At the HSE level, the molybdenum nitride MoN in P6_3/mmc (+2.4% biaxial strain parallel to (11-20)) shows a density of states within about 0.2 eV of the Fermi level of 0.297 states/eV per atom, an energy relative to the unstrained cell of 29.18 meV/atom and a mean in-plane stress, positive in tension of 18.90 GPa.
At the GGA-PBEsol level, Pd4GeSi in P4/mmm (remark: doubtful) shows a density of states within about 0.2 eV of the Fermi level of 0.365 states/eV per atom.
At the OFR2 level, intermetallic RuRh2Pt in I4/mmm shows a density of states within about 0.2 eV of the Fermi level of 1.135 states/eV per atom and a mean Fermi velocity of 4.625 10⁵ m/s.
According to DFT-LDA, CdGe3C2 in P3m1 (under an applied pressure of 5 GPa) has a density of states within about 0.2 eV of the Fermi level of 0.245 states/eV per atom.
At the GGA-PBEsol level, intermetallic LaIrPt in Imma (at the lattice parameters of LaIrNi) shows a density of states within about 0.2 eV of the Fermi level of 0.607 states/eV per atom, a Drude plasma energy (mean over directions) of 3.991 eV and a resistivity times mean free path, ρλ (mean over directions) of 13.47 10⁻¹⁶ Ω m².
According to r²SCAN, ZrNi6Al in P4/mmm (at 16 GPa) has a density of states within about 0.2 eV of the Fermi level of 0.645 states/eV per atom.
At the GGA-PBEsol level, LaAuCu4 in F-43m shows a density of states within about 0.2 eV of the Fermi level of 0.489 states/eV per atom, a shear modulus (Hill average) of 37.16 GPa, a Young's modulus (Hill average) of 101.3 GPa, an elastic constant C11 of 172.9 GPa, an elastic constant C12 of 98.18 GPa and an elastic constant C44 of 37.04 GPa.
According to SCAN, the strontium titanium aluminum oxide Sr2TiAlO6 in Fm-3m (at the lattice parameters of Sr2ZrAlO6) has a density of states within about 0.2 eV of the Fermi level of 0.454 states/eV per atom.
At the r²SCAN level, intermetallic Au2Zn3 in P-3m1 shows a density of states within about 0.2 eV of the Fermi level of 0.295 states/eV per atom.
According to rev-vdW-DF2, Rh3CuTi4 in P4/mmm has a density of states within about 0.2 eV of the Fermi level of 1.099 states/eV per atom.
According to r²SCAN, intermetallic ScHfIrRh in F-43m has a density of states within about 0.2 eV of the Fermi level of 0.599 states/eV per atom, a mean Fermi velocity of 5.307 10⁵ m/s, a Drude plasma energy (mean over directions) of 5.625 eV and a resistivity times mean free path, ρλ (mean over directions) of 9.587 10⁻¹⁶ Ω m².
At the HSE level, Ta2NbIr in Fm-3m shows a density of states within about 0.2 eV of the Fermi level of 0.227 states/eV per atom and a mean Fermi velocity of 3.747 10⁵ m/s.
According to GGA-PBEsol, CaGe in Cmcm has a density of states within about 0.2 eV of the Fermi level of 0.459 states/eV per atom.
At the GGA-PBEsol level, ScPdZn in Cmcm shows a density of states within about 0.2 eV of the Fermi level of 0.575 states/eV per atom, a Drude plasma energy (mean over directions) of 4.724 eV and a resistivity times mean free path, ρλ (mean over directions) of 12.54 10⁻¹⁶ Ω m².
According to GGA-PBEsol, MgCuAl in Imma has a density of states within about 0.2 eV of the Fermi level of 0.239 states/eV per atom, a shear modulus (Hill average) of 57.32 GPa, a Young's modulus (Hill average) of 141.6 GPa, a Poisson's ratio (Hill average) of 0.235, a longitudinal speed of sound in a polycrystal of 6.351 km/s and a transverse speed of sound in a polycrystal of 3.737 km/s.
At the PBEsol+SOC level, the magnesium neodymium cobalt phosphide MgNdCo2P2 in P-3m1 shows a density of states within about 0.2 eV of the Fermi level of 1.059 states/eV per atom, a largest spin moment on one atom of 2.942 μB and a largest orbital moment on one atom, in size of 2.012 μB.